{"formula": "Si", "sg": "Fd-3m", "case": "cleavage through a sheet of N on Si sites in the (111) plane, 1.95 N per nm² or 1 per 4 primitive cells of the plane, neutral cell, cut between atomic planes 2.36 Å apart", "xc": "r2SCAN+rVV10 on r2SCAN geometries", "remark": "not checked against measurements", "change in unrelaxed cleavage energy per N atom with respect to the pristine crystal [eV]": -0.26, "maximum traction under rigid separation (estimated at the r2SCAN peak-traction opening) [GPa]": 24.5, "peak traction change Δσ_max/σ_max,0 relative to the pure crystal (estimated at the r²SCAN peak opening) [%]": 7.6}